Calculated properties

compound  space group  case  method  remark  result
the reaction RuF5* + BH2* → RuF4* + BH2F* on Ru(0001)  -  -  optB88-vdW//rev-vdW-DF2  this method puts whole depositions too far uphill; a bond is so stretched that an adsorbate may be little more than its pieces  reaction energy (each species adsorbed separately) -1.33 eV
Al  Fm-3m, cubic  Bi replacing Al at the coherent twin interface with (111) twin plane, with respect to the same site in the bulk  RPBE on rescaled r2SCAN geometries (VASP)  not checked against measurements  site energy (0.0 Å from the fault's middle, in hexagonal stacking) -0.126 eV; site energy (2.3 Å from the fault's middle, in cubic stacking) -0.033 eV
wurtzite AlN  P63mc  C on N's site, charge +2, spin 1/2, about Cs symmetry, nucleus: N with 4 Al at 1.84 to 1.91 Å, 3.16 Å from the atom with the most spin, mean of 2 alike  r2SCAN on HSE06 geometries  this charge is never the stable one; the ground state is unsure; in a test radical the isotropic part was over 25% off the all-electron value  isotropic ¹⁴N hyperfine coupling a 6.89 MHz; axial ¹⁴N hyperfine coupling b (A∥ = a + 2b) 2.50 MHz
SiMe3(NMe2) adsorbed on bare monoclinic HfO2(001)  -  molecular adsorption, coverage 0.95 nm⁻²  RPBE-D3//r2SCAN+rVV10  not checked against measurements; the surface is metastable, as it has a lower form; a bond of the surface opens  adsorption energy (negative if bound) -1.41 eV
amorphous SiOCN with 11 at.% H (Si40O40N18C10H14 model)  -  reaction Si-N + NH3 → Si-NH2 + H-N of one molecule with one Si-N bond, one typical site, d(Si–N) = 1.77 Å, ∠Si–N–Si = 107° and 122° to this bond, attacked Si coordination 1 O + 2 N + 1 C, leaving N coordination 3 Si  r2SCAN on r2SCAN+rVV10 geometries  barely checked against measurements; the glass is a bond-switching model; other bonds change too; probably about 0.2 eV too low, to judge by coupled cluster on molecules; includes the molecule's move from another atom, where it may react more easily; leaves out any barrier to the bond's final parting  activation barrier (from the molecule's lowest state beside the bond) 2.00 eV
pseudomorphic Ta on Zr(0001)  -  3 monolayers  r2SCAN+rVV10  the slab's magnetism may be an artefact  work function 4.41 eV; shortest distance from the first layer to substrate Zr 2.92 Å; magnitude of the top layer's Hirshfeld spin moment per atom 0.76 μB; top layer's d-band centre relative to the Fermi level 1.16 eV
Dy-doped wurtzite AlN with Dy on 25% of cation sites  -  unstressed, disorder represented by a single Al36Dy12N48 quasirandom cell  r2SCAN+rVV10  -  volume per cation site 23.93 Å³; c/a ratio 1.565; mean internal parameter u 0.3888
otherwise clean 2×1 Si0.25Ge0.75(001)  -  reaction Cl* + H* → HCl(g) (recombinative desorption) at neighbouring atoms of two dimers in one row (Si-Cl and Si-H), in-plane supercell area 2.51 nm²  HSE06-D3(BJ)//r2SCAN+rVV10  r2SCAN+rVV10 missed its lab check on barriers; one random arrangement of the alloy; the saddle may be that of another motion  activation barrier 2.27 eV; reverse barrier (from the adsorbed products) 0.04 eV; overall barrier (largest rise from any state to a later one, desorption included) 2.59 eV
P42/nmc tetragonal Hf0.5Zr0.5O2 containing 3.12% scandium and 3.12% tantalum on the metal sites  -  unstressed, disorder represented by a single Hf15Zr15ScTaO64 quasirandom cell  DFT (r2SCAN)  the same calculation in r2SCAN+rVV10 missed its lab check; functionals disagree widely  mean static permittivity (at fixed strain) 82.4; lowest principal static permittivity (at fixed strain) 17.9; middle principal static permittivity (at fixed strain) 97.2; highest principal static permittivity (at fixed strain) 131.9
F-terminated Si(100)-(2×1) (one F per dimer atom)  -  C atom (bonded to 3 H and N; one of 2 alike) of intact adsorbed HNMe2, at a coverage of 0.85/nm²  PBEsol ΔSCF on r2SCAN+rVV10 geometries  not checked against measurements  core-level C 1s binding-energy shift (relative to C bonded to 3 H and N in gaseous HNMe2) 0.28 eV
5-layer stack of BN in Ab Bc Cb Ba Ab stacking  -  stacking sequence read from the bottom up, capital letters denote anions  rev-vdW-DF2  not checked against measurements  theoretical band gap 4.0 eV
reaction RuI2(g) + e⁻ → RuI⁺(g) + I⁻(g) + e⁻  -  -  PBE0-D3(BJ)//ωB97X-D3(BJ)  not checked against measurements  thermochemical threshold energy at 0 K 7.61 eV
α-cristobalite SiO2(101) with 4.9 single Si-OH groups per nm²  -  reaction O-H* + Si(nPr)(OMe)3 → O-Si(nPr)(OMe)2* + MeOH (first ligand exchange), in-plane supercell area 1.63 nm²  ωB97M-V//r2SCAN+rVV10  r2SCAN+rVV10 missed its lab check on barriers; a higher saddle may lie on the way  activation barrier (from the adsorbed state) 1.11 eV; transition-state energy (relative to the separated reactants) 0.05 eV; reverse barrier (from the adsorbed products) 1.28 eV
layer of P adatoms on the (110) surface of IrAl with mixed Al-Ir termination  -  slab cell with a surface area of 1.02 nm²  RPBE//rev-vdW-DF2  not checked against measurements  mean formation energy per adsorbate (1.0 per nm², against PH3(g) and H2(g)) -1.02 eV; mean formation energy per adsorbate (3.9 per nm², against PH3(g) and H2(g)) -0.85 eV; mean formation energy per adsorbate (5.9 per nm², against PH3(g) and H2(g)) -0.76 eV; mean formation energy per adsorbate (7.8 per nm², against PH3(g) and H2(g)) -0.60 eV; mean formation energy per adsorbate (9.8 per nm², against PH3(g) and H2(g)) -0.51 eV; mean formation energy per adsorbate (11.7 per nm², against PH3(g) and H2(g)) -0.42 eV
tetragonal InLa2Ge2  P4/mbm, #127  at the r2SCAN equilibrium geometry  r2SCAN + Boltzmann transport with a constant mean free path  not checked against measurements  transverse orbital magnetoresistance Δρ/ρ (averaged over three axes, with field times mean free path at 100 T nm) 1.3 %; transverse orbital magnetoresistance Δρ/ρ (averaged over three axes, with field times mean free path at 1000 T nm) 30 %; longitudinal orbital magnetoresistance Δρ/ρ (averaged over three axes, with field times mean free path at 100 T nm) 0.61 %; longitudinal orbital magnetoresistance Δρ/ρ (averaged over three axes, with field times mean free path at 1000 T nm) 15 %
SiO2 glass with six Si atoms per OH group (represented by Si36O75H6)  -  one Ar atom, transition state with closest guest–host pair Ar···O at 2.69 Å, in one cell's bottleneck, bounded by a ring of 7 Si plus 7 O and centred 2.17 Å from the nearest atom of the glass without the guest  r2SCAN+rVV10  the glass is a bond-switching model  Bader charge of Ar 0.00 e; largest displacement of an atom of the glass 0.63 Å; strain energy of the glass 0.45 eV